{"formula": "low-temperature monoclinic BiPO4", "xc": "r²SCAN", "theoretical density [g/cm3]": 6.79, "formation energy ΔE_cp relative to the most competing phases [meV per atom]": -88, "cohesive energy (E_coh) [eV/atom]": 4.93, "observed": "BiPO4 (P21/m): density = 6.323 g/cm³"}